Calculated properties

a-InGaZnO$_4$, O vacancy (charge +1; the missing O was bonded to 1 In, 1 Ga and 2 Zn; nearest metals Ga at 1.9 Å, Zn at 2.2 Å, Zn at 2.3 Å, In at 2.5 Å and Zn at 3.3 Å)
functional: HSE06
remark: not checked against measurements; a learned potential made the glass; it may ionize in a larger cell
ΔE vs. the mean of the q+1 and q−1 charge states (state q never stable if ΔE > 0): 0.83 eV